Compound; System; Theory; Remark; Core-level Ru 3d5/2 binding energy (from the Fermi level, calibrated to one measured line) [eV]; Core-level Ru 3d5/2 binding-energy shift (relative to the substrate's own line) [eV]; Initial-state part of the Ru 3d5/2 shift (relative to the substrate's own line) [eV]; Final-state (screening) part of the Ru 3d5/2 shift (relative to the substrate's own line) [eV]
pristine Ru(0001); "surface Ru atom (bonded to 9 Ru, and to O and C of the adsorbate; level with the adsorbate-free surface's top heavy atom; one of 4 alike) beside intact adsorbed dicobalt hexacarbonyl tert-butylacetylene, areal coverage of 0.63 per square nanometer"; r2SCAN ΔSCF on r2SCAN+rVV10 geometries; "its lab check passed, but had no case like this; partly dissociated, with a bond stretched by over 18%"; 279.88; -0.11; -0.10; -0.01